DFT results

Task: estimate the WC result for the neutral Se_{Te} defect in Pb2SnSe2Te [P3m1, trigonal] (vs. pure elements, 24 atoms/cell) (remark: doubtful: it includes the strain energy of another functional's geometry).
Answer: defect formation enthalpy ΔH_f -0.26 eV

Q: What does DFT-PBEsol give for the neutral V_{Zn} defect (site 1 of 2) in CaZnGe [P-6m2, hexagonal] (vs. pure elements, 36 atoms/cell)?
A: The defect formation enthalpy ΔH_f is 1.20 eV.

Task: estimate the DFT-PBEsol result for the neutral V_{Ir} defect in Ti2Ir2Sn [P4/mbm, tetragonal] (vs. pure elements, 30 atoms/cell).
Answer: defect formation enthalpy ΔH_f 2.34 eV

Q: What does DFT (r2SCAN) give for the neutral V_{Ba} defect in BaCuBi [P6_3/mmc, hexagonal] (vs. pure elements, 24 atoms/cell)?
A: The defect formation enthalpy ΔH_f is 3.70 eV.

Q: What does MACE-MPA-0 (machine-learned potential) give for a neutral V-on-Fe antisite in V2MoFe [P4/mmm] (32-atom cell, from the pure elements)?
A: The defect formation enthalpy ΔH_f is -0.01 eV.

Task: estimate the r²SCAN+D3(BJ) result for a neutral C vacancy (site 1 of 2) in Hf5Ga2C3 [C2/m] (30-atom cell, from the pure elements) (remark: doubtful: it includes the strain energy of another functional's geometry).
Answer: defect formation enthalpy ΔH_f 3.72 eV

Task: estimate the MS0 result for the neutral Cl_{i} defect in Cd3AsCl2Br [Pm, monoclinic] (vs. pure elements, 28 atoms/cell) (remark: doubtful: it includes the strain energy of another functional's geometry).
Answer: defect formation enthalpy ΔH_f -0.35 eV

Q: What does DFT (r2SCAN) give for the neutral V_{Sn} defect in Si4Ge3Sn [Pmm2, orthorhombic] (vs. pure elements, 32 atoms/cell)?
A: The defect formation enthalpy ΔH_f is 3.07 eV.

Task: estimate the DFT-PBEsol result for a neutral Ne interstitial in Ca2IrPt3Al4 [P-4m2] (30-atom cell, from the pure elements).
Answer: defect formation enthalpy ΔH_f 3.40 eV

Task: estimate the hybrid DFT (HSE06) result for the neutral V_{Al} defect (site 4 of 5) in Pt3NiCuAl7 [Amm2, orthorhombic] (vs. pure elements, 24 atoms/cell) (remark: doubtful: it includes the strain energy of another functional's geometry).
Answer: defect formation enthalpy ΔH_f 2.65 eV

Task: estimate the WC result for a neutral Au vacancy in Zr4AuN3 [P63/mmc] (48-atom cell, from the pure elements) (remark: doubtful: it includes the strain energy of another functional's geometry).
Answer: defect formation enthalpy ΔH_f 2.19 eV

Q: What does DFT (LDA) give for a neutral Si vacancy (8-fold site) in CaZn4Si3 [P4/mmm] (32-atom cell, from the pure elements) (remark: doubtful: it includes the strain energy of another functional's geometry)?
A: The defect formation enthalpy ΔH_f is 0.93 eV.

Task: estimate the hybrid DFT (HSE06) result for the neutral Sn_{i} defect in ScSnO2 [R-3m, rhombohedral] (vs. pure elements, 28 atoms/cell) (remark: doubtful: it includes the strain energy of another functional's geometry).
Answer: defect formation enthalpy ΔH_f 3.70 eV

Task: estimate the DFT (r2SCAN) result for a neutral F interstitial in W2V2S5Se3 [P3m1] (36-atom cell, from the pure elements) (remark: doubtful: it includes the strain energy of another functional's geometry).
Answer: defect formation enthalpy ΔH_f -1.49 eV

Task: estimate the DFT-PBEsol result for the neutral V_{Ti} defect in TiWCo3Al3 [P-4m2, tetragonal] (vs. pure elements, 32 atoms/cell).
Answer: defect formation enthalpy ΔH_f 1.58 eV

Task: estimate the vdW-DF2 result for the neutral C_{i} defect in SrGaSi [I4_1md, tetragonal] (vs. pure elements, 30 atoms/cell) (remark: doubtful: it includes the strain energy of another functional's geometry).
Answer: defect formation enthalpy ΔH_f 1.76 eV

Task: estimate the MS-B86bl result for the neutral V_{Mo} defect (site 3 of 3) in W2Mo3AlN6 [P3m1, trigonal] (vs. pure elements, 48 atoms/cell) (remark: doubtful: it includes the strain energy of another functional's geometry).
Answer: defect formation enthalpy ΔH_f 1.77 eV

Q: What does DFT-PBEsol give for the neutral V_{As} defect (next to 6 Nb) in TaNb7As3P5 [C2, monoclinic] (vs. pure elements, 32 atoms/cell)?
A: The defect formation enthalpy ΔH_f is 4.00 eV.

Q: What does hybrid DFT (HSE06) give for the neutral La_{Y} defect in LaYInGa [P4mm, tetragonal] (vs. pure elements, 32 atoms/cell) (remark: doubtful: it includes the strain energy of another functional's geometry)?
A: The defect formation enthalpy ΔH_f is 0.16 eV.

Q: What does r²SCAN+D3(BJ) give for the neutral V_{Hf} defect (site 4 of 4) in Hf4S5Te3 [Pm, monoclinic] (vs. pure elements, 24 atoms/cell)?
A: The defect formation enthalpy ΔH_f is 5.28 eV.

Q: What does DFT-PBEsol give for a neutral Cr vacancy (site 3 of 3) in V3Cr5 [Cmmm] (32-atom cell, V-rich)?
A: The defect formation enthalpy ΔH_f is 3.01 eV.

Q: What does SevenNet-l3i5+D3(BJ) (machine-learned potential) give for the neutral V_{Ga} defect (next to 3 N) in Ga3Al5N4P4 [Pm, monoclinic] (vs. pure elements, 32 atoms/cell) (remark: doubtful: it relaxed to a cell whose proportions differ from the given one's by over 8%)?
A: The defect formation enthalpy ΔH_f is 2.36 eV.

Q: What does AM05 give for the neutral V_{Hf} defect in NaAg3HfS4 [P-43m, cubic] (vs. pure elements, 36 atoms/cell) (remark: doubtful: it includes the strain energy of another functional's geometry)?
A: The defect formation enthalpy ΔH_f is 8.08 eV.

Task: estimate the DFT (r2SCAN) result for the neutral O_{i} defect in Hf6GaBi2 [P-62m, hexagonal] (vs. pure elements, 27 atoms/cell) (remark: doubtful).
Answer: defect formation enthalpy ΔH_f -4.11 eV

Task: estimate the DFT-PBEsol result for the neutral In_{Pd} defect in Pd3In [P6_3/mmc, hexagonal] (Pd-rich environment, 24 atoms per supercell) (remark: doubtful).
Answer: defect formation enthalpy ΔH_f 0.83 eV

Task: estimate the PET-OMat-S (machine-learned potential) result for the neutral V_{Ga} defect in Ti2Ga [I4/mmm, tetragonal] (Ga-rich environment, 27 atoms per supercell).
Answer: defect formation enthalpy ΔH_f 1.97 eV

Task: estimate the OFR2 result for the neutral C_{i} defect in Mo2N3 [Cm, monoclinic] (N-rich environment, 30 atoms per supercell) (remark: doubtful: it includes the strain energy of another functional's geometry).
Answer: defect formation enthalpy ΔH_f 3.27 eV

Task: estimate the PET-OMAD-S (machine-learned potential) result for the neutral V_{Si} defect (site 2 of 3) in SrLaSi3 [Cmcm, orthorhombic] (vs. pure elements, 30 atoms/cell).
Answer: defect formation enthalpy ΔH_f 0.08 eV

Task: estimate the DFT (LDA) result for a neutral Se-on-Nb antisite in LiAg2NbSe4 [P-42m] (32-atom cell, from the pure elements) (remark: doubtful: it includes the strain energy of another functional's geometry).
Answer: defect formation enthalpy ΔH_f 5.15 eV

Q: What does DFT-PBEsol give for the neutral Zr_{Ni} defect (site 2 of 4) in ZrNi8Zn3 [P3m1, trigonal] (vs. pure elements, 36 atoms/cell)?
A: The defect formation enthalpy ΔH_f is -0.56 eV.

Q: What does hybrid DFT (HSE06) give for the neutral Zn_{Sn} defect (4-fold site) in Sr2Rh4ZnSn3 [P-4m2, tetragonal] (vs. pure elements, 30 atoms/cell) (remark: doubtful: it includes the strain energy of another functional's geometry)?
A: The defect formation enthalpy ΔH_f is 0.71 eV.

Task: estimate the PET-OMat-S (machine-learned potential) result for a neutral N interstitial in La5Pb3S [P63/mcm] (36-atom cell, from the pure elements).
Answer: defect formation enthalpy ΔH_f -1.03 eV